compound; case; theory; distance between the closest pair of zirconium and fluorine atoms [Å]; Zr–N interatomic distance [Å]
gaseous ZrF4(NCMe)⁻; doublet, rearranged, anion of: (acetonitrile)tetrafluorozirconium; ωB97X-D3(BJ); 1.952; 2.354